Calculated properties

Hg(IO3)2 (mercuric iodate) (P21/c, no. 14) by r²SCAN+D4 => ρ 6.91 g/cm3, energy above the convex hull of competing phases 21 meV per atom
TlAg4Te4 (C2/m) by r²SCAN+rVV10 => net magnetic moment μ 0.00 μB per atom
La2YbPd2 (Cmmm, no. 65) by DFT (PBE) => average volume per atom 28.6 Å³/atom
Y3CdC (Pm-3m, no. 221) by r²SCAN+rVV10, from the optical spectrum => free-carrier plasma energy 1.97 eV